pyridine adsorbed on bare monoclinic ZrO2(001), molecular adsorption, coverage 0.93 nm⁻² by r2SCAN+rVV10 (remark: the surface is metastable, as it has a lower form; a bond of the surface opens) -> min. d(N–Zr), adsorbate N to surface Zr 2.33 angstrom, largest-magnitude change in C-N bond length on adsorption (signed) 0.011 angstrom